Calculated properties

amorphous Si3N4 with 4.3 NH2 and 4.3 NH per nm², reaction N-H* + Ru(tmm)(CO)3 → N-Ru(CO)3(tmm·H)* (Ru(tmm)(CO)3 = tricarbonyl(trimethylenemethane)ruthenium) at a full inhibitor layer of CF3COOH (bound by CF3COOH + NH2* → C2O2F3* + NH3; 3.4 per nm²), 1.16 nm² cell, gas at 10 Pa by transition-state theory on ωB97M-V//r2SCAN+rVV10 (remark: not checked against measurements; from a constrained structure, not a true saddle; its edge-sharing tetrahedra may be unusually reactive; one patch of a glass that a learned potential made; the slab has a lower form; the true top may be higher; with estimated vibrations) -> log k (base 10, k in s⁻¹) for the surface reaction from the adsorbed state at 250 °C -8.8
c-boron nitride, boron vacancy (V(B)), q = 0, S = 3/2, approximately Td symmetry by DD-PBE0 on HSE06 geometries (remark: such values missed their lab check; not corrected for spin contamination; values under 150 MHz may be the supercell's) -> ZFS parameter D (spin-spin only) -1 MHz, absolute value of the rhombic ZFS parameter E (spin-spin part) 0.00 MHz